Simulation summary

r²SCAN predicts that silver interstitial in amorphous ZrSiO4 (charge +2, mean over cells' lowest sites) (remark: this method missed its lab check; a learned potential made the glass) has a separation of the silver atom from its closest neighbor of 2.17 angstrom.
r²SCAN gives an added Ag atom in a-SiN:H (H content 20 at.%) (charge +2, mean over cells' lowest sites) (remark: this method missed its lab check; the glass is a bond-switching model; charge or spin leaves the guest in some cells; the guest binds to a flaw of the glass in some cells) a separation of the silver atom from its closest neighbor of 2.12 angstrom.
GGA-PBEsol gives silver replacing tantalum at the pure screw (1/2)⟨111⟩ dislocation in Ta [Im-3m, cubic] (Burgers vector 1/2⟨111⟩, line along ⟨111⟩, one defect per 8.5 Å of line) an Ag nearest-neighbour distance in bulk of 2.87 angstrom and a Löwdin partial charge of Ag in bulk material of 0.66 e.
r²SCAN gives silver interstitial in amorphous In2O3 (charge +2, mean over cells' lowest sites) (remark: this method missed its lab check; a learned potential made the glass) a separation of the silver atom from its closest neighbor of 2.14 angstrom.